Computed values

With AM05, we obtain for the (110) surface of Mn3TaTi2 in P4/mmm, No. 123 (film thickness 8.4 Å) (remark: doubtful) an electron work function of 4.2 eV. Calculations on the (010) surface of C3Mg2 in C2/m, No. 12 (film thickness 9.3 Å) with N12 yield a surface energy of 0.7 J/m2. Calculations on a neutral barium vacancy defect (site 2 of 2) in Ba3Fe2MgO9 in P-3m1, No. 164 (simulation box of 30 atoms) with PBEsol+DMFT yield a largest long-lived d-shell local moment in the paramagnetic state of 2.717 μB and a max. d-shell μ_inst of 3.012 μB. With LDA, we obtain for AuNiSn2 in Pmmn, No. 59 (remark: doubtful: it includes the strain energy of another functional's geometry) a formation energy per atom of -0.2 eV/atom. With optPBE-vdW, we obtain for As substituting for Te in Li8N2Te in I41md (1 in 4) (remark: doubtful: the moment doesn't fit the electron count, so bands are partly filled on this k-mesh) a net spin magnetisation per cell of 0.665 μB and a maximum local spin moment of 0.055 μB. Calculations on Ni5CuGe2 in Pbam with r²SCAN yield a unit-cell edge length a of 5.003 Å, a unit-cell edge length b of 9.994 Å and a lattice constant c of 3.584 Å. Calculations on Li substituting for Ge in MnCo2Ge in Fm-3m (1 in 8) with GGA-PBEsol yield an average DOS within approximately ±0.4 eV of the Fermi level of 0.461 states/eV per atom, a spin polarisation of the electronic states near the Fermi level of 69.95 %, a net spin magnetisation per cell of 37.03 μB and a maximum local spin moment of 2.843 μB. With r²SCAN, we obtain for gold at the palladium position in Ge3PdSr in I4mm, No. 107 (1/5 substitution) a unit-cell edge length a of 4.521 Å, a lattice constant c of 10.22 Å, an average bond length at the dopant site (5 nearest neighbors) of 2.601 Å and a volume change per atom of 1.030 %. Calculations on manganese at the tantalum position (site 2 of 2) in O11SrTa4 in P6322, No. 182 (1/8 substitution) with HSE yield a lattice constant c of 12.20 Å, an average bond length at the dopant site (6 nearest neighbors) of 1.901 Å and a volume change per atom of -2.038 %. Calculations on Sc2C in P-3m1 with HSEsol yield a theoretical energy gap of 0.0 eV. Calculations on ilmenite CdO3Sn in R-3, No. 148 with HSE yield a formation energy per atom of -1.5 eV/atom. With r2SCAN+SOC, we obtain for a two-dimensional crystal of S4SnZr in Cm, No. 8 (1 ML) a valence band maximum below the vacuum level of 6.9 eV. Calculations on the (10-10) surface of La3Pd2CuIn3 in P-62m (13.2 Å film) with GGA-PBEsol yield an average DOS within approximately ±0.2 eV of the Fermi level of 0.803 states/eV per atom. With LDA, we obtain for Au substituting for Cd (site 1 of 2) in BeCd3Te4 in I-42m (1 in 15) (remark: doubtful) a net spin magnetisation per cell of 0.002 μB and a maximum local spin moment of 0.000 μB. Calculations on AlCdLa3S7 in P63, No. 173 with r²SCAN yield a unit-cell edge length a of 10.28 Å and a lattice constant c of 6.165 Å. Calculations on palladium at the copper position in Au2CuSn3 in P21/m, No. 11 (1/4 substitution) with GGA-PBEsol yield an average DOS within approximately ±0.4 eV of the Fermi level of 0.354 states/eV per atom.